Within DFT-r2SCAN, CaLa2Pd (Pnma) is found to have a bare plasma frequency ωpl of 1.88 eV, a vF,rms of 2.52 ×10⁵ m/s, a bulk resistivity × electron mean free path of 37.4 ×10⁻¹⁶ Ω m², a minimum unscreened plasma frequency of 1.73 eV, a maximum plasma frequency of 2.00 eV and a resistivity × MFP along the best axis of 32.5 ×10⁻¹⁶ Ω m².

Within DFT-r2SCAN, Sc5Rh2In4 (Pbam) is found to have a bare plasma frequency ωpl of 3.07 eV, a vF,rms of 4.12 ×10⁵ m/s, a bulk resistivity × electron mean free path of 22.8 ×10⁻¹⁶ Ω m², a minimum unscreened plasma frequency of 2.24 eV, a maximum plasma frequency of 4.16 eV and a resistivity × MFP along the best axis of 14.2 ×10⁻¹⁶ Ω m².